Crystal & Symmetry & experiment & Functional & E$_{f}$ [eV atom⁻¹] \\
\hline
monoclinic Cr$_{2}$VS$_{4}$ & Cm & - & r²SCAN & -1.10 \\
tetragonal TlCu$_{2}$Te$_{2}$ & I4/mmm & formation enthalpy -92 kJ/mol (298 K, EMF) & HSEsol & -0.22 \\
trigonal Gd$_{2}$Ti$_{5}$Te$_{12}$ & P-3 & - & r2SCAN+rVV10 & -0.99 \\
Ba2Cu2ThSe5 & C2/m & - & r2SCAN+rVV10 & -1.68 \\
tetragonal Mg$_{2}$ZnNiO$_{4}$ & P4/mmm & - & PBE & -1.83 \\
tetragonal VAsO$_{4}$ & I4$_{1}$md & - & HSE06 & -1.88 \\
rhombohedral LiLaMn$_{2}$O$_{6}$ & R32 & - & r²SCAN & -2.47 \\
tetragonal BaThCl$_{6}$ & P4$_{2}$/m & - & r2SCAN+rVV10 & -2.67 \\
rock-salt lithium bromide & Fm-3m & formation enthalpy -83.9 kcal/mol (NaCl type, 298 K) & r2SCAN0 & -1.81 \\
rhombohedral BiCd$_{2}$I$_{7}$ & R-3 & - & r2SCAN+rVV10 & -0.49 \\
trigonal BaSr$_{2}$F$_{6}$ & P-3m1 & - & PBE0 & -4.08 \\
monoclinic NaHf$_{2}$VF$_{11}$ & C2/m & - & PBE & -3.40 \\